Simulation summary

BGa2Pd6(211) surface (Fm-3m)
functional: DFT (PBEsol)
surface formation energy: 1.5 J m⁻²